DFT results

| Crystal | Symmetry | Theory | Average volume per atom [A^3/atom] |
|---|---|---|---|
| rhombohedral KRhSeS | R3m | r2SCAN meta-GGA | 21.6 |